DFT results

compound & symmetry & case & method & calculated band gap [eV] & experiment \\
\hline
HgZnSeS & R3m & - & r2SCAN+D3(BJ) & 0.26 & - \\
BiSbSeS₂ & - & sheet & HSE & 1.40 & - \\
ordered Cd₀.₅Hg₀.₅S & Pmn2₁ & (100)-oriented surface, 4.2 Å film & HSE06@PBE & 2.77 & - \\
Bi₂Te₃ & R3̄m & - & LDA & 0.20 & band gap = 0.13 eV (tetradymite-type, 300 K) \\
ordered Hf₀.₂₅Ti₀.₇₅ & Imm2 & (100)-oriented surface, 9.0 Å film & revPBE & 0.00 & - \\
ordered Sc₀.₇₅Al₀.₂₅N & C2/m & (010)-oriented surface, 4.6 Å film & GGA-PBEsol & 0.34 & - \\
Au & - & (111) film, about 7 Å thick, with Pt for the outermost Au & revPBE & 0.00 & - \\
Na₄SnS₄ & P4̄2₁c & (001)-oriented surface, 3.5 Å film & LDA & 2.12 & bulk Na4SnS4 (tetragonal, second modification): band gap = 3.25 eV \\